First-principles data

Within transition-state theory on RPBE//r2SCAN+rVV10, the reaction Si-H* + HfCl4 → Si-Cl* + HfHCl3 (ligand's swap with surface hydrogen) on H-terminated Si(100)-(2×1) with one H per dimer atom (1.18 nm² surface cell) (remark: not checked against measurements; the products lie above the transition state) is found to have a log10 of the rate of crossing the barrier in s⁻¹ (from the gas at 1 Torr, per free site, 100 °C) of -21.4, a log10 of the rate of crossing the barrier in s⁻¹ (from the gas at 1 Torr, per free site, 200 °C) of -16.8, a log10 of the rate of crossing the barrier in s⁻¹ (from the gas at 1 Torr, per free site, 300 °C) of -13.7 and a log10 of the rate of crossing the barrier in s⁻¹ (from the gas at 1 Torr, per free site, 400 °C) of -11.5.